Calculated properties

[DFT (LDA)] GeBi2Se2Te2 [I-4m2]: volume = 30.0 Å^3/atom
[LAK] trigonal ordered ZnS0.5Se0.5 [P3m1, trigonal]: hole effective mass (harmonic mean over directions) = 0.450 m_e
[DFT (PBE)] LaPdIn [P-62m]: volume = 24.5 Å^3/atom
[PET-OMat-S (machine-learned potential)] RuVNi2Si8 [P4/mmm]: lowest zone-centre optic mode frequency (negative when imaginary) = -103.8 1/cm
[MACE-MPA-0 (machine-learned potential)] Cu3Au-type Pt3In: bulk modulus K = 189 GPa
[PBE+D3(BJ)] wurtzite BeTe: G_VRH = 42.14 GPa, VRH-averaged elastic modulus E = 103.0 GPa, elastic tensor component C11 = 123.0 GPa, elastic tensor component C12 = 36.96 GPa, elastic tensor component C13 = 22.60 GPa
[PW91] monoclinic FeCo2Pd5 [Pm, monoclinic]: DOS within ~0.2 eV of EF = 0.904 states/eV per atom, electron spin polarization in an energy window around EF = -66.48 %, largest single-site spin moment (m_max) = 2.965 Bohr magnetons
[SCAN] trigonal MgBe2P2 [P-3m1, trigonal]: volume = 14.2 Å^3/atom
[DFT (PBEsol)] hexagonal IrNiGe [P63/mmc, hexagonal]: DOS within ~0.2 eV of EF = 0.566 states/eV per atom
[rev-vdW-DF2] trigonal ZrSSe [P3m1, trigonal], on the lattice of SnSSe: bulk modulus K = 30 GPa
[DFT (PBE)] monoclinic In4AlGa3P6As2 [Pm, monoclinic]: minimum distance from Ga to its nearest neighbors = 2.381 Å, distance from gallium to the furthest atom in its first coordination sphere = 2.474 Å
[DFT (PBEsol)] Mg2C [Fm-3m], -2.4% uniaxial strain along [001]: hole effective mass (harmonic mean over directions) = 0.375 m_e, strain energy = 7.139 meV atom⁻¹, uniaxial normal stress (compression negative) = -7.242 GPa